First-principles data

Cu2KBr2Cl (space group No. 63) was studied in r2SCAN+rVV10, where its first-neighbor distance r(Cu–Br) equals 2.40 Å, its first-neighbor distance r(Cu–Cl) equals 2.45 Å and its first-neighbor distance r(K–Br) equals 3.36 Å.
AuCuRhMg (space group No. 47) was studied in DFT (r2SCAN), where its unscreened plasma energy of the conduction electrons equals 5.46 eV, its lowest bare plasma energy over all polarisations equals 5.06 eV, its LSPR quality factor −ε′/ε″ (λ = 633 nm) equals 0.30, its percentage of solar radiation absorbed by an opaque slab equals 38 %, its T_vis of a 10 nm film equals 27 % and its energy width ΔE of the hyperbolic window equals 0.00 eV.
CuFe(PO4)2 (space group P21/m) was studied in hybrid DFT (HSE06), where its theoretical energy gap equals 1.25 eV.
RuCoSc (space group No. 74) was studied in DFT (r2SCAN), where its main component V_zz of the EFG tensor at Sc equals 0.96 ×10²¹ V/m², its asymmetry parameter η of the Sc EFG tensor equals 0.98, its absolute value of the nuclear quadrupole coupling constant of scandium equals 5.08 MHz, its highest Sc NQR frequency equals 0.976 MHz, its main component V_zz of the EFG tensor at Co equals 1.68 ×10²¹ V/m² and its asymmetry parameter η of the Co EFG tensor equals 0.90.
Within r2SCAN+U+rVV10, LiWBr6 (space group C2/m) is found to have an electron m* at 5° relative to the a axis of 1.2 m0, an effective electron mass at 5° to the ab-plane normal of 10 m0 and a b-axis electron effective mass of 36 m0.
Within DFT (r2SCAN), Al8Fe4Ca (space group No. 139) is found to have a net magnetization of 0.48 T and a degree of spin polarisation at the Fermi energy of -34 %.
NbBr5 (space group No. 2) was studied in r2SCAN+rVV10, where its valence-band separation E_v1 − E_v2 equals 0.02 eV.
Within DFT (r2SCAN), AuSc3Ge3 (space group No. 12) is found to have a Drude plasma frequency of 2.18 eV, a root mean square (RMS) electron velocity on the Fermi surface of 2.85 ×10⁵ m/s, a ρ·λ of 32.2 ×10⁻¹⁶ Ω m², a minimum unscreened plasma frequency of 1.88 eV, a largest principal plasma frequency of 2.63 eV and an electrical resistivity times electron mean free path (ρ·λ) for transport along the best axis of 21.8 ×10⁻¹⁶ Ω m².
Ag2CdGeS4 (space group Pmn21) was studied in DFT (r2SCAN), where its B/G equals 3.74, its longitudinal wave velocity equals 4.09 km s⁻¹, its sound velocity v_T (shear mode) equals 1.81 km s⁻¹, its Debye velocity equals 2.05 km s⁻¹, its T_D equals 214 K and its minimum lattice thermal conductivity κ_min equals 0.53 W m-1 K-1.
Within r2SCAN+rVV10, ordered Zr0.75Ti0.25S2 (space group No. 166) is found to have an n-type DOS effective mass of 0.76 m0, a N_c at 300 K of 1.7e+19 per cm³, an energy separation to the next conduction band of 0.06 eV, a m_h* of 0.83 m0, a hole density-of-states effective mass of 3.0 m0 and a N_v at 300 K of 1.3e+20 per cm³.
Within DFT (r2SCAN), Ni9Ti2As (space group No. 123) is found to have a real part of the dielectric function at 633 nm of -2.2 and an imaginary part of the dielectric function at 633 nm of 33.
Cm(OH)2F (space group P21/m) was studied in r2SCAN shifted to the HSE06 gap, where its absorption threshold for vertical transitions at α = 1 μm⁻¹ equals 6.03 eV, its theoretical onset energy in excess of the band gap E_g equals 0.53 eV, its absorption threshold for vertical transitions at α = 10 μm⁻¹ equals 6.51 eV, its direct optical absorption coefficient α at λ = 589 nm equals 0.00 per μm and its maximum theoretical PV efficiency for a 0.5-micrometer-thick absorber (direct absorption only) equals 0.0 %.